Calculated properties

formula; symmetry; case; functional; remark; result
amorphous In-Ga oxide (In:Ga = 3:1); -; "O atom (bonded to 2 In and 1 Ga; 2.96 Å from the defect) at interstitial H (charge -1; as a hydroxyl; nearest metals In at 2.6 Å, Ga at 2.6 Å, In at 2.8 Å, In at 2.8 Å and In at 3.1 Å)"; DFT-r2SCAN; "such values missed their lab check; a learned potential made the glass; it may ionize in a larger cell; metals trap two of the electrons, and in HSE06 such forms are almost never as stable as charge +1; includes a lasting rearrangement of the glass; the sign means little, as η is near 1"; "¹⁷O QCC (C_Q) -3.68 MHz; asymmetry parameter η of the electric field gradient tensor 0.94"
Al on Ga's site with added H near the interface of amorphous SiO2 on amorphous InGaZnO4; -; 0.3 Å into the amorphous InGaZnO4 from interface 1; HISS; "one site in one model; shallow levels aren't counted"; stable defect charge from VBM to CBM of amorphous InGaZnO4 1 e
α-Ga2O3; R-3c; As on Ga's site, charge +2, no free-carrier scattering, 1e20 defects/cm³; HSE06 (partly with r²SCAN force constants) + T-matrix and Boltzmann transport; "the same calculation in r2SCAN missed its lab check on dopants that give free carriers; the defect's scattering is probably a little low"; "average defect scattering rate of 1.5 THz phonons from the force-constant difference alone 0.66 ns⁻¹; average defect scattering rate of 2 THz phonons from the force-constant difference alone 2.8 ns⁻¹; average defect scattering rate of 3 THz phonons from the force-constant difference alone 31 ns⁻¹; average defect scattering rate of 4 THz phonons from the force-constant difference alone 62 ns⁻¹; average defect scattering rate of 6 THz phonons from the force-constant difference alone 51 ns⁻¹; average defect scattering rate of 8 THz phonons from the force-constant difference alone 88 ns⁻¹"
the gas-phase dissociation HCOOMe⁺ → CH3OCO⁺ + H; -; parent molecule: methyl formate; ωB97M-V//ωB97X-D3(BJ); not checked against measurements; dissociation energy at 0 K 0.88 eV
CH3NCCH2 on the Sc/Si-terminated ScSi(010) surface (c < a < b setting); -; -; optB88-vdW//rev-vdW-DF2; the same calculation in rev-vdW-DF2 missed its lab check on binding energies; "harmonic Gibbs free energy of adsorption at 10 Pa and 200 °C -1.41 eV; harmonic Gibbs free energy of adsorption at 10 Pa and 300 °C -1.13 eV; harmonic Gibbs free energy of adsorption at 10 Pa and 400 °C -0.84 eV"
amorphous In2O3; -; O atom (bonded to 3 In at 2.08 to 2.22 Å), defect-free, quenched sample 3; LAK on r²SCAN geometries; "such values missed their lab check; a learned potential made the glass"; ¹⁷O QCC (C_Q) 5.11 MHz
gas-phase dissociative ionization e⁻ + SiMe2(OSiMe3) → SiMe(OSiMe3)⁺ + CH3 + 2 e⁻; -; -; ωB97M-V//ωB97X-D3(BJ); not checked against measurements; thermochemical reaction threshold ΔE(0 K) 9.74 eV
gas-phase dissociative electron attachment e⁻ + Ta(NtBu)(OH) → Ta(OH) + NtBu⁻; -; -; PBE0-D3(BJ)//ωB97X-D3(BJ); not checked against measurements; thermochemical reaction threshold ΔE(0 K) 5.88 eV
reaction CN* → C* + N* on Ir(111) precovered with 7.8 CH per nm²; -; supercell area of 1.03 nm²; rev-vdW-DF2; not checked against measurements; reaction energy at infinite separation of the adsorbed species 1.16 eV
aqueous-phase ligand substitution [Sr(H2O)9]²⁺ + H3SiO4⁻ → [Sr(H3SiO4)(H2O)6]⁺ + 3 H2O; -; ligand, in any protonation state: silicate; PBE0-D3(BJ)/SMD//B3LYP-D4 with 12 explicit outer waters; "the same calculation in ωB97M-V/SMD missed its lab check; the method's mean absolute error on like measurements is 2.2 log units"; decadic logarithm of the complexation constant at 25 °C -0.3
Zr(NEtMe)4 adsorbed on Si(111), with one H on each top Si atom; -; molecularly adsorbed at 0.65 per nm²; r²SCAN+rVV10; not checked against measurements; adsorption energy, negative when adsorption is favourable -0.63 eV
gas-phase reaction CH3F → CH2F + H; -; -; a collision-limit estimate on PBE0-D3(BJ) with Lindemann falloff; not checked against measurements; upper-limit log10 k (k in s⁻¹) at 300 °C with 100 Pa of N2 as bath gas -23.7
SOI + I channel of gas-phase SOI2 dissociation; -; -; ωB97M-V//ωB97X-D3(BJ); not checked against measurements; 0 K bond dissociation energy 0.90 eV
GeF3⁻ + Cl dissociation channel of electron attachment to an isolated GeF3Cl molecule; -; -; ωB97M-V//ωB97X-D3(BJ); not checked against measurements; thermochemical reaction threshold ΔE(0 K) 0.15 eV
removal of NH2 from gaseous GaCl(NH2)2 to leave GaCl(NH2); -; -; PBE0-D3(BJ)//ωB97X-D3(BJ); not checked against measurements; 0 K bond dissociation energy 3.63 eV
S_1 on Ru(0001); -; -; r²SCAN+rVV10; "this method missed its lab check on barriers; the program warned about an electronic state"; minimum activation energy for surface diffusion by hopping 0.508 eV
amorphous InGaZnO4; -; "O atom (bonded to 1 In, 2 Ga and 1 Zn; 3.09 Å from the defect) at an O vacancy (charge 0; the missing O was bonded to 2 Ga and 1 Zn; nearest metals Ga at 1.6 Å, Ga at 1.6 Å, Zn at 2.0 Å, Zn at 3.8 Å and In at 3.8 Å)"; DFT-r2SCAN; "such values missed their lab check; a learned potential made the glass"; "¹⁷O QCC (C_Q) 2.97 MHz; asymmetry parameter η of the electric field gradient tensor 0.61"
polar orthorhombic (Pca21) ZrO2 with Ce on 12.5% of the cation sites; -; (111) film at +2% biaxial strain, one quasi-random Zr28Ce4O64 cell, single domain, axis 1 the long one and 3 along the polarization as counted from fluorite; r²SCAN+rVV10; -; "piezoelectric tensor component e33 at fixed internal coordinates 0.62 C m⁻²; e33, ionic part -2.27 C m⁻²; clamped-ion elastic constant C33 397 GPa"
two-atom system of uncharged Zr and Tc in free space; -; state: lowest found, energy reference: free atoms; scalar-relativistic LDA; not checked against measurements; "potential energy of interaction with the atoms 1.3 Å apart 30.94 eV; potential energy of interaction with the atoms 1.4 Å apart 14.28 eV; potential energy of interaction with the atoms 1.5 Å apart 4.152 eV; potential energy of interaction with the atoms 1.6 Å apart -1.780 eV; potential energy of interaction with the atoms 1.8 Å apart -6.544 eV; potential energy of interaction with the atoms 2 Å apart -7.233 eV"
monoclinic (P21/c) HfO2 with Er on 12.5% of the cation sites and compensating vacancies on 3.12% of the O sites; -; stress-free, one quasi-random Hf28Er4O62 cell; r²SCAN+rVV10; not checked against measurements; energy relative to the polar o-phase (Pca2_1) -20.5 meV per formula unit
thermal ALD of RuSi on Ru/Si-terminated CsCl-type RuSi(110) from Ru(C6H6)(chd), then Si3H8; -; doses: 10 Pa for 2 s then 100 Pa for 10 s, with 5 s purges, chd: 1,3-cyclohexadiene; a mean-field microkinetic model on RPBE//rev-vdW-DF2 (worse than guessing on published processes); "this model missed its lab check; growth from the precursor alone may be false; the model has no sink for the precursor's carbon, so any that stays limits growth; no growth of RuSi; that may be false, as this functional puts deposition too far uphill"; "net Ru atom uptake per ALD cycle at 400 °C 0.00 atoms/nm²; net Si atom uptake per ALD cycle at 400 °C 0.00 atoms/nm²"
the gas-phase dissociative electron attachment e⁻ + PbI4 → PbI3 + I⁻; -; -; B2GP-PLYP-D3(BJ)//ωB97X-D3(BJ); not checked against measurements; thermochemical reaction threshold ΔE(0 K) -1.33 eV
[GeF4]²⁻(aq); -; seesaw geometry, singlet state; B3LYP-D4/C-PCM with no outer waters; -; "shortest Ge–F bond length 1.898 Å; longest Ge–F bond length 2.109 Å"
RuAl(110) (CsCl structure type) covered by a thin melt-quenched SiC overlayer; -; surface cell of 101 Å², layer of 44 atoms/nm², ensemble average over 2 samples; r²SCAN + Boltzmann transport; "this method missed its lab check on pure metals; a learned potential made the layer"; "non-specularity 1 − p of electron scattering (0 if specular) 0.481; surface-scattering contribution to the resistivity–thickness product per surface, thick-film limit, averaged over current directions 5.25 μΩ cm nm; thickness-normalised excess resistivity Δρ·d for one surface of a thick film, current in the [001] direction 1.93 μΩ cm nm; thickness-normalised excess resistivity Δρ·d for one surface of a thick film, current in the [1-10] direction 8.57 μΩ cm nm"